Calculated properties

compound & system & theory & remark & dopant segregation energy (mid-film reference, negative when segregation is favored) [eV per La] \\
\hline
unsupported (111) nanosheet comprising 6 cationic layers of orthorhombic Pca21-HfO$_2$ & polar axis c, 1 × (OH⁻ on +P face, H⁺ on −P face) per 45 Å² cell, 2 La on Hf sites and 1 O vacancy per cell, dopants in the outermost cation plane on the positive side & r2SCAN on r2SCAN+rVV10 geometries & the same calculation in r2SCAN+rVV10 missed its lab check & -1.527 \\